Simulation summary

[r2SCAN] fergusonite YNbO4 [C2/c]: average nearest-neighbor distance around Nb (CN = 4) = 1.886 angstrom